We ran DFT-r2SCAN on MnFeAl4 in P4/mmm and found that its formation energy per atom is -0.23 eV atom⁻¹.
When Fe3CoAl4 in P4/mmm is calculated with DFT-r2SCAN, the formation energy per atom is -0.30 eV atom⁻¹.
We ran DFT-r2SCAN on ZrFeSi in Pnma and found that its formation energy per atom is -0.70 eV atom⁻¹.
When Zr2TiC2 in C2/m is calculated with DFT-r2SCAN, the shear modulus μ is 110 GPa and the elastic modulus is 269 GPa.